Calculated properties

compound & symmetry & system & functional & result \\
\hline
CaY2SnO & P4/mmm & - & PBEsol & in-plane ρ0 × λ (⊥ c) 12.65 10⁻¹⁶ Ω m²; c-axis resistivity scaling figure of merit (ρ0λ) 13.63 10⁻¹⁶ Ω m²; Hill-averaged Poisson ratio 0.277; longitudinal wave velocity of the polycrystalline aggregate 4.960 km s⁻¹; transverse sound velocity vt of the polycrystalline aggregate 2.756 km s⁻¹; ΘD (elastic) 331.2 K \\
YRu & P63/mmc & - & optPBE-vdW & in-plane ρ0 × λ (⊥ c) 41.43 10⁻¹⁶ Ω m²; c-axis resistivity scaling figure of merit (ρ0λ) 6.559 10⁻¹⁶ Ω m² \\
BaMgAu2Ga & I-4m2 & - & PBEsol & in-plane ρ0 × λ (⊥ c) 12.22 10⁻¹⁶ Ω m²; c-axis resistivity scaling figure of merit (ρ0λ) 24.92 10⁻¹⁶ Ω m²; Hill-averaged Poisson ratio 0.367; longitudinal wave velocity of the polycrystalline aggregate 3.095 km s⁻¹; transverse sound velocity vt of the polycrystalline aggregate 1.420 km s⁻¹; ΘD (elastic) 166.8 K \\
WZn2Ga & P4/mmm & - & r²SCAN & in-plane ρ0 × λ (⊥ c) 10.72 10⁻¹⁶ Ω m²; c-axis resistivity scaling figure of merit (ρ0λ) 16.16 10⁻¹⁶ Ω m² \\
LuO (lutetium monoxide) & P63/mmc & - & PBEsol & in-plane ρ0 × λ (⊥ c) 23.62 10⁻¹⁶ Ω m²; c-axis resistivity scaling figure of merit (ρ0λ) 6.418 10⁻¹⁶ Ω m² \\
δ-titanium mononitride & - & +1.5% isotropic strain within the (001) plane & r2SCAN+D3(BJ) & in-plane ρ0 × λ (⊥ c) 6.146 10⁻¹⁶ Ω m²; c-axis resistivity scaling figure of merit (ρ0λ) 5.952 10⁻¹⁶ Ω m²; ΔE vs. the undeformed cell 9.325 meV/atom; average in-plane stress (tensile positive) 10.05 GPa \\
IrCu2Zn & I4/mmm & - & r²SCAN & in-plane ρ0 × λ (⊥ c) 10.71 10⁻¹⁶ Ω m²; c-axis resistivity scaling figure of merit (ρ0λ) 9.823 10⁻¹⁶ Ω m² \\
PdNiSn2 & P4/mmm & - & r²SCAN & in-plane ρ0 × λ (⊥ c) 10.17 10⁻¹⁶ Ω m²; c-axis resistivity scaling figure of merit (ρ0λ) 9.154 10⁻¹⁶ Ω m² \\
TaRh & P4/nmm & - & PBEsol & in-plane ρ0 × λ (⊥ c) 6.439 10⁻¹⁶ Ω m²; c-axis resistivity scaling figure of merit (ρ0λ) 14.40 10⁻¹⁶ Ω m² \\
ScPd2Au & P4/mmm & - & r²SCAN & in-plane ρ0 × λ (⊥ c) 40.63 10⁻¹⁶ Ω m²; c-axis resistivity scaling figure of merit (ρ0λ) 35.44 10⁻¹⁶ Ω m² \\
face-centered cubic elemental silver & - & uniaxial [111] strain of -0.8% & SCAN & in-plane ρ0 × λ (⊥ c) 8.491 10⁻¹⁶ Ω m²; c-axis resistivity scaling figure of merit (ρ0λ) 8.379 10⁻¹⁶ Ω m²; ΔE vs. the undeformed cell 0.436 meV/atom; uniaxial stress (+ tensile, − compressive) -0.992 GPa \\
Ca3Ag & P-6m2 & at the lattice parameters of Ca3Mg & r²SCAN & in-plane ρ0 × λ (⊥ c) 19.75 10⁻¹⁶ Ω m²; c-axis resistivity scaling figure of merit (ρ0λ) 14.53 10⁻¹⁶ Ω m² \\
Ba2ZnGa & P4/mmm & - & r²SCAN & in-plane ρ0 × λ (⊥ c) 26.07 10⁻¹⁶ Ω m²; c-axis resistivity scaling figure of merit (ρ0λ) 13.53 10⁻¹⁶ Ω m² \\
Hf2Nb2Ga & I4/mmm & - & PBEsol & in-plane ρ0 × λ (⊥ c) 6.944 10⁻¹⁶ Ω m²; c-axis resistivity scaling figure of merit (ρ0λ) 20.58 10⁻¹⁶ Ω m²; Hill-averaged Poisson ratio 0.332; longitudinal wave velocity of the polycrystalline aggregate 4.388 km s⁻¹; transverse sound velocity vt of the polycrystalline aggregate 2.202 km s⁻¹; ΘD (elastic) 278.8 K \\
SrZn2Al2 & P4/mmm & - & PBEsol & in-plane ρ0 × λ (⊥ c) 12.27 10⁻¹⁶ Ω m²; c-axis resistivity scaling figure of merit (ρ0λ) 17.58 10⁻¹⁶ Ω m²; Hill-averaged Poisson ratio 0.204; longitudinal wave velocity of the polycrystalline aggregate 5.238 km s⁻¹; transverse sound velocity vt of the polycrystalline aggregate 3.195 km s⁻¹; ΘD (elastic) 387.3 K \\
Au2SnSb & R-3m & - & PBEsol & in-plane ρ0 × λ (⊥ c) 7.856 10⁻¹⁶ Ω m²; c-axis resistivity scaling figure of merit (ρ0λ) 9.174 10⁻¹⁶ Ω m² \\
HfNbC & R3m & on the lattice of TiNbC & PBEsol & in-plane ρ0 × λ (⊥ c) 10.91 10⁻¹⁶ Ω m²; c-axis resistivity scaling figure of merit (ρ0λ) 8.352 10⁻¹⁶ Ω m² \\
Ca2RhLiN & P4/mmm & - & PBEsol & in-plane ρ0 × λ (⊥ c) 32.89 10⁻¹⁶ Ω m²; c-axis resistivity scaling figure of merit (ρ0λ) 7.040 10⁻¹⁶ Ω m²; Hill-averaged Poisson ratio 0.261; longitudinal wave velocity of the polycrystalline aggregate 5.849 km s⁻¹; transverse sound velocity vt of the polycrystalline aggregate 3.328 km s⁻¹; ΘD (elastic) 413.6 K \\
Pd3InCu2 & P-3m1 & - & PBEsol & in-plane ρ0 × λ (⊥ c) 9.271 10⁻¹⁶ Ω m²; c-axis resistivity scaling figure of merit (ρ0λ) 12.16 10⁻¹⁶ Ω m²; Hill-averaged Poisson ratio 0.364; longitudinal wave velocity of the polycrystalline aggregate 4.513 km s⁻¹; transverse sound velocity vt of the polycrystalline aggregate 2.089 km s⁻¹; ΘD (elastic) 286.0 K \\
ScAu3Al2 & P4/mmm & - & PBEsol & in-plane ρ0 × λ (⊥ c) 10.23 10⁻¹⁶ Ω m²; c-axis resistivity scaling figure of merit (ρ0λ) 13.69 10⁻¹⁶ Ω m²; Hill-averaged Poisson ratio 0.396 \\
ScPd2Ga2 & P-3m1 & - & PBEsol & in-plane ρ0 × λ (⊥ c) 21.59 10⁻¹⁶ Ω m²; c-axis resistivity scaling figure of merit (ρ0λ) 9.520 10⁻¹⁶ Ω m²; Hill-averaged Poisson ratio 0.379; longitudinal wave velocity of the polycrystalline aggregate 4.593 km s⁻¹; transverse sound velocity vt of the polycrystalline aggregate 2.026 km s⁻¹; ΘD (elastic) 263.5 K \\
CaMg2Pt2 & I4/mmm & - & PBEsol & in-plane ρ0 × λ (⊥ c) 21.88 10⁻¹⁶ Ω m²; c-axis resistivity scaling figure of merit (ρ0λ) 8.661 10⁻¹⁶ Ω m²; Hill-averaged Poisson ratio 0.353; longitudinal wave velocity of the polycrystalline aggregate 3.818 km s⁻¹; transverse sound velocity vt of the polycrystalline aggregate 1.819 km s⁻¹; ΘD (elastic) 223.7 K \\
Sc2SeTe & R3m & - & r²SCAN & in-plane ρ0 × λ (⊥ c) 22.88 10⁻¹⁶ Ω m²; c-axis resistivity scaling figure of merit (ρ0λ) 35.71 10⁻¹⁶ Ω m² \\
B11 TiAu & P4/nmm & - & r²SCAN & in-plane ρ0 × λ (⊥ c) 11.32 10⁻¹⁶ Ω m²; c-axis resistivity scaling figure of merit (ρ0λ) 27.28 10⁻¹⁶ Ω m² \\